At the r²SCAN with half a core hole level, an O atom (neighbours In at 2.05 Å (which has 4 O), In at 2.05 Å (5 O), In at 2.07 Å (5 O)) in non-crystalline In–Ga–Zn oxide with [In]:[Ga]:[Zn] = 10:1:1 (defect-free, quenched sample 3, 1 eV broadening, energy scale calibrated to ZnO's measured peak) (remark: such values missed their lab check; a learned potential made the glass) shows a photon energy at which the O K-edge absorption cross section first reaches 0.25 Mb of 531.16 eV, a normalized first moment of the O K-edge XAS spectrum over 528–548 eV of 538.35 eV, a photon energy of the 1st of 3 absorption maxima at the oxygen K edge of 532.6 eV, a photon energy of O K-edge absorption peak 2 of 3 of 535.5 eV and an O K-edge absorption peak energy (3rd of 3 peaks) of 538.8 eV.

At the r²SCAN with half a core hole level, an O atom (neighbours Zn at 1.96 Å (which has 4 O), Zn at 1.97 Å (4 O), Zn at 1.98 Å (4 O), Zn at 2.01 Å (4 O)) in amorphous In-Ga-Zn oxide (In:Ga:Zn = 3:1:2) (defect-free, quenched sample 3, rearranged to a lower form, 1 eV broadening, energy scale calibrated to ZnO's measured peak) (remark: such values missed their lab check; a learned potential made the glass) shows a photon energy at which the O K-edge absorption cross section first reaches 0.25 Mb of 532.24 eV, a normalized first moment of the O K-edge XAS spectrum over 528–548 eV of 538.71 eV, a photon energy of the 1st of 2 absorption maxima at the oxygen K edge of 536.4 eV and a photon energy of O K-edge absorption peak 2 of 2 of 541.0 eV.

At the r²SCAN with half a core hole level, an O atom (neighbours Zn at 1.89 Å (which has 4 O), Zn at 1.93 Å (4 O), Zn at 1.95 Å (4 O), Zn at 1.96 Å (4 O)) in amorphous indium zinc oxide with an atomic In:Zn ratio of 1:3 (defect-free, quenched sample 4, 1 eV broadening, energy scale calibrated to ZnO's measured peak) (remark: such values missed their lab check; a learned potential made the glass) shows a photon energy at which the O K-edge absorption cross section first reaches 0.25 Mb of 531.99 eV, a normalized first moment of the O K-edge XAS spectrum over 528–548 eV of 539.35 eV, a photon energy of the 1st of 4 absorption maxima at the oxygen K edge of 535.1 eV, a photon energy of O K-edge absorption peak 2 of 4 of 538.1 eV, an O K-edge absorption peak energy (3rd of 4 peaks) of 543.3 eV and an oxygen K-edge absorption peak energy (4th of 4 peaks) of 547.0 eV.

At the LAK with a full core hole on r²SCAN geometries level, an O atom (of a hydroxyl; neighbours Zn at 1.94 Å (which has 4 O), Zn at 1.98 Å (4 O), Zn at 2.16 Å (4 O); H at 0.998 Å; 1.0 Å from the defect) at interstitial H (charge +1; as a hydroxyl; nearest metals Zn at 2.2 Å, Zn at 2.4 Å, Ga at 2.4 Å, Zn at 2.5 Å and Zn at 2.5 Å) in amorphous In-Ga-Zn oxide (In:Ga:Zn = 1:3:2) (1 eV broadening, energy scale calibrated to ZnO's measured peak) (remark: such values missed their lab check; a learned potential made the glass) shows a photon energy at which the O K-edge absorption cross section first reaches 0.25 Mb of 533.91 eV, a normalized first moment of the O K-edge XAS spectrum over 528–548 eV of 539.91 eV, a photon energy of the 1st of 3 absorption maxima at the oxygen K edge of 535.6 eV, a photon energy of O K-edge absorption peak 2 of 3 of 538.6 eV and an O K-edge absorption peak energy (3rd of 3 peaks) of 540.8 eV.

At the r²SCAN with half a core hole level, an O atom (of a hydroxyl; neighbours Ga at 1.93 Å (which has 4 O), In at 2.23 Å (6 O); H at 0.980 Å; 0.98 Å from the defect) at interstitial H (charge +1; as a hydroxyl; nearest metals Ga at 2.5 Å, In at 2.7 Å, Ga at 2.9 Å, Ga at 3.2 Å and In at 3.2 Å) in amorphous indium gallium oxide with an atomic In:Ga ratio of 3:1 (1 eV broadening, energy scale calibrated to ZnO's measured peak) (remark: such values missed their lab check; a learned potential made the glass) shows a photon energy at which the O K-edge absorption cross section first reaches 0.25 Mb of 533.88 eV, a normalized first moment of the O K-edge XAS spectrum over 528–548 eV of 539.89 eV, a photon energy of the 1st of 2 absorption maxima at the oxygen K edge of 537.4 eV and a photon energy of O K-edge absorption peak 2 of 2 of 540.1 eV.

At the LAK with a full core hole on r²SCAN geometries level, an O atom (neighbours Ga at 1.90 Å (which has 4 O), In at 2.24 Å (5 O), In at 2.25 Å (6 O), In at 2.37 Å (5 O)) in amorphous InGaZnO$_4$ (a-InGaZnO$_4$) (defect-free, quenched sample 3, 1 eV broadening, energy scale calibrated to ZnO's measured peak) (remark: such values missed their lab check; a learned potential made the glass) shows a photon energy at which the O K-edge absorption cross section first reaches 0.25 Mb of 531.86 eV, a normalized first moment of the O K-edge XAS spectrum over 528–548 eV of 538.09 eV, a photon energy of the 1st of 3 absorption maxima at the oxygen K edge of 533.5 eV, a photon energy of O K-edge absorption peak 2 of 3 of 537.3 eV and an O K-edge absorption peak energy (3rd of 3 peaks) of 546.0 eV.

At the r²SCAN with half a core hole level, an O atom (neighbours Zn at 2.02 Å (which has 5 O), In at 2.15 Å (6 O), In at 2.17 Å (6 O), In at 2.20 Å (5 O)) in non-crystalline In–Ga–Zn oxide with [In]:[Ga]:[Zn] = 4:1:1 (defect-free, quenched sample 4, rearranged to a lower form, 1 eV broadening, energy scale calibrated to ZnO's measured peak) (remark: such values missed their lab check; a learned potential made the glass) shows a photon energy at which the O K-edge absorption cross section first reaches 0.25 Mb of 531.83 eV, a normalized first moment of the O K-edge XAS spectrum over 528–548 eV of 538.66 eV, a photon energy of the 1st of 2 absorption maxima at the oxygen K edge of 534.9 eV and a photon energy of O K-edge absorption peak 2 of 2 of 536.8 eV.

According to r²SCAN with half a core hole, an O atom (of a hydroxyl; neighbours Ga at 1.96 Å (which has 4 O), In at 2.27 Å (6 O), In at 2.30 Å (6 O); H at 1.001 Å; 1.0 Å from the defect) at interstitial H (charge +1; as a hydroxyl; nearest metals Zn at 2.4 Å, In at 2.6 Å, Ga at 2.6 Å, In at 2.8 Å and In at 3.1 Å) in non-crystalline In–Ga–Zn oxide with [In]:[Ga]:[Zn] = 5:1:3 (1 eV broadening, energy scale calibrated to ZnO's measured peak) (remark: such values missed their lab check; a learned potential made the glass) has a photon energy at which the O K-edge absorption cross section first reaches 0.25 Mb of 533.76 eV, a normalized first moment of the O K-edge XAS spectrum over 528–548 eV of 540.11 eV, a photon energy of the 1st of 2 absorption maxima at the oxygen K edge of 536.2 eV and a photon energy of O K-edge absorption peak 2 of 2 of 540.5 eV.

According to r²SCAN with half a core hole, an O atom (neighbours In at 2.09 Å (which has 5 O), In at 2.19 Å (6 O), In at 2.37 Å (6 O), In at 2.45 Å (6 O)) in non-crystalline In–Ga–Zn oxide with [In]:[Ga]:[Zn] = 5:1:6 (defect-free, quenched sample 3, 1 eV broadening, energy scale calibrated to ZnO's measured peak) (remark: such values missed their lab check; a learned potential made the glass) has a photon energy at which the O K-edge absorption cross section first reaches 0.25 Mb of 530.89 eV, a normalized first moment of the O K-edge XAS spectrum over 528–548 eV of 537.86 eV, a photon energy of the 1st of 4 absorption maxima at the oxygen K edge of 532.4 eV, a photon energy of O K-edge absorption peak 2 of 4 of 535.5 eV, an O K-edge absorption peak energy (3rd of 4 peaks) of 537.7 eV and an oxygen K-edge absorption peak energy (4th of 4 peaks) of 539.4 eV.

At the r²SCAN with half a core hole level, an O atom (neighbours Ga at 1.83 Å (which has 4 O), In at 2.24 Å (6 O), In at 2.24 Å (6 O)) in non-crystalline In–Ga–Zn oxide with [In]:[Ga]:[Zn] = 2:2:1 (defect-free, quenched sample 2, 1 eV broadening, energy scale calibrated to ZnO's measured peak) (remark: such values missed their lab check; a learned potential made the glass) shows a photon energy at which the O K-edge absorption cross section first reaches 0.25 Mb of 531.90 eV, a normalized first moment of the O K-edge XAS spectrum over 528–548 eV of 538.33 eV, a photon energy of the 1st of 4 absorption maxima at the oxygen K edge of 534.0 eV, a photon energy of O K-edge absorption peak 2 of 4 of 535.3 eV, an O K-edge absorption peak energy (3rd of 4 peaks) of 538.9 eV and an oxygen K-edge absorption peak energy (4th of 4 peaks) of 544.4 eV.

According to LAK with a full core hole on r²SCAN geometries, an O atom (neighbours Ga at 1.83 Å (which has 4 O), Ga at 1.84 Å (4 O), In at 2.21 Å (6 O)) in non-crystalline In–Ga–Zn oxide with [In]:[Ga]:[Zn] = 1:1:2 (defect-free, quenched sample 1, 1 eV broadening, energy scale calibrated to ZnO's measured peak) (remark: such values missed their lab check; a learned potential made the glass) has a photon energy at which the O K-edge absorption cross section first reaches 0.25 Mb of 532.39 eV, a normalized first moment of the O K-edge XAS spectrum over 528–548 eV of 538.47 eV, a photon energy of the 1st of 2 absorption maxima at the oxygen K edge of 535.3 eV and a photon energy of O K-edge absorption peak 2 of 2 of 539.7 eV.

At the r²SCAN with a full core hole level, an O atom (neighbours Ga at 1.84 Å (which has 5 O), In at 2.08 Å (6 O), In at 2.14 Å (6 O)) in non-crystalline In–Ga–Zn oxide with [In]:[Ga]:[Zn] = 3:1:1 (defect-free, quenched sample 1, 1 eV broadening, energy scale calibrated to ZnO's measured peak) (remark: such values missed their lab check; a learned potential made the glass) shows a photon energy at which the O K-edge absorption cross section first reaches 0.25 Mb of 531.98 eV, a normalized first moment of the O K-edge XAS spectrum over 528–548 eV of 538.42 eV, a photon energy of the 1st of 2 absorption maxima at the oxygen K edge of 534.5 eV and a photon energy of O K-edge absorption peak 2 of 2 of 537.5 eV.

At the LAK with a full core hole on r²SCAN geometries level, the mean spectrum of 32 random O atoms in amorphous Ga$_2$O$_3$ (a-Ga$_2$O$_3$) (defect-free, 1 eV broadening, energy scale calibrated to ZnO's measured peak) (remark: such values missed their lab check; a learned potential made the glass) shows a photon energy at which the O K-edge absorption cross section first reaches 0.25 Mb of 532.80 eV, a normalized first moment of the O K-edge XAS spectrum over 528–548 eV of 538.93 eV and an oxygen K-shell absorption peak energy E$_p$ (only peak) of 534.5 eV.

According to r²SCAN with a full core hole, an O atom (neighbours Ga at 1.88 Å (which has 5 O), Ga at 2.05 Å (5 O), In at 2.10 Å (5 O), In at 2.37 Å (6 O)) in amorphous In-Ga oxide (In:Ga = 1:1) (defect-free, quenched sample 3, 1 eV broadening, energy scale calibrated to ZnO's measured peak) (remark: such values missed their lab check; a learned potential made the glass) has a photon energy at which the O K-edge absorption cross section first reaches 0.25 Mb of 532.23 eV, a normalized first moment of the O K-edge XAS spectrum over 528–548 eV of 538.93 eV, a photon energy of the 1st of 4 absorption maxima at the oxygen K edge of 534.8 eV, a photon energy of O K-edge absorption peak 2 of 4 of 536.6 eV, an O K-edge absorption peak energy (3rd of 4 peaks) of 539.8 eV and an oxygen K-edge absorption peak energy (4th of 4 peaks) of 546.8 eV.

At the r²SCAN with a full core hole level, the mean spectrum of 8 random O atoms in non-crystalline In–Ga–Zn oxide with [In]:[Ga]:[Zn] = 1:1:4 (defect-free, quenched sample 1, 1 eV broadening, energy scale calibrated to ZnO's measured peak) (remark: such values missed their lab check; a learned potential made the glass) shows a photon energy at which the O K-edge absorption cross section first reaches 0.25 Mb of 531.88 eV, a normalized first moment of the O K-edge XAS spectrum over 528–548 eV of 538.61 eV and an oxygen K-shell absorption peak energy E$_p$ (only peak) of 535.6 eV.

At the r²SCAN with half a core hole level, an O atom (neighbours Zn at 1.92 Å (which has 4 O), Zn at 2.08 Å (4 O), In at 2.14 Å (5 O), In at 2.15 Å (5 O); 3.33 Å from the defect) at an O vacancy (charge +2; the missing O was bonded to 3 In and 1 Zn; nearest metals Zn at 2.1 Å, In at 2.2 Å, In at 2.8 Å, In at 2.9 Å and Ga at 3.1 Å) in non-crystalline In–Ga–Zn oxide with [In]:[Ga]:[Zn] = 2:1:1 (1 eV broadening, energy scale calibrated to ZnO's measured peak) (remark: such values missed their lab check; a learned potential made the glass; includes a lasting rearrangement of the glass) shows a photon energy at which the O K-edge absorption cross section first reaches 0.25 Mb of 531.38 eV, a normalized first moment of the O K-edge XAS spectrum over 528–548 eV of 538.82 eV, a photon energy of the 1st of 4 absorption maxima at the oxygen K edge of 533.8 eV, a photon energy of O K-edge absorption peak 2 of 4 of 539.0 eV, an O K-edge absorption peak energy (3rd of 4 peaks) of 541.3 eV and an oxygen K-edge absorption peak energy (4th of 4 peaks) of 544.3 eV.

According to r²SCAN with a full core hole, the mean spectrum of 32 random O atoms in non-crystalline In–Ga–Zn oxide with [In]:[Ga]:[Zn] = 2:1:2 (defect-free, 1 eV broadening, energy scale calibrated to ZnO's measured peak) (remark: such values missed their lab check; a learned potential made the glass) has a photon energy at which the O K-edge absorption cross section first reaches 0.25 Mb of 531.81 eV, a normalized first moment of the O K-edge XAS spectrum over 528–548 eV of 538.48 eV and an oxygen K-shell absorption peak energy E$_p$ (only peak) of 534.4 eV.

According to r²SCAN with a full core hole, an O atom (neighbours Zn at 1.93 Å (which has 4 O), Zn at 1.96 Å (5 O), In at 2.12 Å (5 O), Zn at 2.32 Å (5 O)) in amorphous In-Ga-Zn oxide (In:Ga:Zn = 4:2:3) (defect-free, quenched sample 4, 1 eV broadening, energy scale calibrated to ZnO's measured peak) (remark: such values missed their lab check; a learned potential made the glass) has a photon energy at which the O K-edge absorption cross section first reaches 0.25 Mb of 531.44 eV, a normalized first moment of the O K-edge XAS spectrum over 528–548 eV of 538.39 eV, a photon energy of the 1st of 4 absorption maxima at the oxygen K edge of 534.2 eV, a photon energy of O K-edge absorption peak 2 of 4 of 536.3 eV, an O K-edge absorption peak energy (3rd of 4 peaks) of 539.1 eV and an oxygen K-edge absorption peak energy (4th of 4 peaks) of 541.4 eV.

According to r²SCAN with half a core hole, an O atom (neighbours In at 2.12 Å (which has 5 O), In at 2.15 Å (6 O), In at 2.19 Å (5 O), In at 2.20 Å (5 O)) in amorphous In$_2$O$_3$ (a-In$_2$O$_3$) (defect-free, quenched sample 4, 1 eV broadening, energy scale calibrated to ZnO's measured peak) (remark: such values missed their lab check; a learned potential made the glass) has a photon energy at which the O K-edge absorption cross section first reaches 0.25 Mb of 531.68 eV, a normalized first moment of the O K-edge XAS spectrum over 528–548 eV of 538.69 eV, a photon energy of the 1st of 3 absorption maxima at the oxygen K edge of 533.7 eV, a photon energy of O K-edge absorption peak 2 of 3 of 535.7 eV and an O K-edge absorption peak energy (3rd of 3 peaks) of 538.9 eV.

According to r²SCAN with a full core hole, an O atom (neighbours Zn at 1.96 Å (which has 4 O), In at 2.12 Å (5 O), In at 2.13 Å (5 O), In at 2.23 Å (5 O); 3.53 Å from the defect) at an O vacancy (charge +2; the missing O was bonded to 4 In; nearest metals In at 1.8 Å, In at 2.3 Å, In at 2.7 Å, In at 2.7 Å and In at 3.4 Å) in amorphous indium zinc oxide with an atomic In:Zn ratio of 1:1 (1 eV broadening, energy scale calibrated to ZnO's measured peak) (remark: such values missed their lab check; a learned potential made the glass; the structure isn't a minimum in HSE06; includes a lasting rearrangement of the glass) has a photon energy at which the O K-edge absorption cross section first reaches 0.25 Mb of 531.94 eV, a normalized first moment of the O K-edge XAS spectrum over 528–548 eV of 538.48 eV, a photon energy of the 1st of 2 absorption maxima at the oxygen K edge of 533.5 eV and a photon energy of O K-edge absorption peak 2 of 2 of 537.9 eV.